First-principles data

[r²SCAN on HSE06 geometries] m-HfO2, C–La defect pair (C_O–La_Hf), charge +2, spin 1/2, on the O site with 3 Hf at a mean 2.08 Å, about C1 symmetry, nucleus: O with 3 Hf at 2.05 to 2.21 Å and 1 La at 2.44 Å, 2.94 Å from the atom with the most spin: quadrupole coupling eQVzz/h of ¹⁷O = 0.63 MHz, net spin on the atom (in its Voronoi cell) = 0.028 electrons